Simulation summary

At the rev-vdW-DF2 level, spinel trichromium tetroxide (space group Fd-3m, No. 227) (under an applied pressure of 8 GPa) shows a magnetization M of 0.29 μB/atom.

According to WC, double perovskite La2CrFeO6 (space group R-3, No. 148) (uniaxially strained by -3% along [0001]) (remark: not the ground state) has a magnetization M of 0.76 μB/atom.

At the DFT (LDA) level, MnFe2Pd3 (space group P4/mmm) (+4.5% shear strain between [001] and [100]) shows a magnetization M of 1.74 μB/atom.

At the DFT (r2SCAN) level, CdNi2O4 (space group I4_1/amd, No. 141) shows a magnetization M of 0.29 μB/atom.

According to DFT (r2SCAN), Co2TlF6 (space group P1) has a magnetization M of 0.00 μB/atom.

At the WC level, TaTiO4 (space group Cmmm) shows a magnetization M of 0.11 μB/atom.

At the DFT-PBE level, CrFeCuGa (space group P4mm, No. 99) (under an applied pressure of 8 GPa) shows a magnetization M of 0.00 μB/atom.

At the DFT-PBEsol level, cobalt orthogermanate (Co2GeO4) (space group Fd-3m, No. 227) shows a magnetization M of 0.86 μB/atom.

According to RPBE, Be2Ti (space group Fd-3m, No. 227) (under an applied pressure of 9 GPa) has a magnetization M of 0.38 μB/atom.

According to DFT-PBEsol, β-cobalt monoaluminide (using the CoFe cell parameters) has a magnetization M of 0.00 μB/atom.

At the WC level, NiAs-type chromium monoantimonide (uniaxial ε_[11-20] = +2%, ε⊥ = 0) shows a magnetization M of 1.42 μB/atom.

At the WC level, RhCo (space group Pm-3m) shows a magnetization M of 1.51 μB/atom.

At the DFT-PBEsol level, CoAu2Cu (space group C2/m) (+2% biaxial strain in the (100) plane, other dimensions held) shows a magnetization M of 0.43 μB/atom.

According to DFT-PBE, CrNbSe2O10 (space group P4, No. 75) has a magnetization M of 0.14 μB/atom.

According to PBE+U, NiBiAsO5 (space group P-1, No. 2) has a magnetization M of 0.00 μB/atom.

At the DFT (r2SCAN) level, TaVO4 (space group Cmmm, No. 65) shows a magnetization M of 0.33 μB/atom.

According to DFT-PBEsol, Co11Pd3 (space group P3m1, No. 156) (+1.2% isotropic strain within the (0001) plane) has a magnetization M of 1.42 μB/atom.

According to PW91+U, cubic CuRh2O4 (under an applied pressure of 9 GPa) has a magnetization M of 0.11 μB/atom.

According to DFT-PBEsol, bcc Fe (space group Im-3m) has a magnetization M of 2.13 μB/atom. In the lab, it shows a saturation moment per atom of 2.2 μB (bcc, 0 K).

At the r2SCAN+rVV10 level, corundum vanadium trioxide (uniaxially strained by +2.4% along [0001]) shows a magnetization M of 0.53 μB/atom.

At the DFT (LDA) level, Cs2NaFeF6 (space group Fm-3m, No. 225) (-4.5% isotropic strain within the (001) plane) shows a magnetization M of 0.50 μB/atom.

At the DFT-PBE level, Li2NiW2O8 (space group P-1, No. 2) shows a magnetization M of 0.15 μB/atom.

According to DFT (r2SCAN), BiRuAl2O6 (space group R3, No. 146) (using the BiRuFe2O6 cell parameters) has a magnetization M of 0.10 μB/atom.

At the PBE+U level, RbNa3Mn2F12 (space group P-4m2, No. 115) shows a magnetization M of 0.33 μB/atom.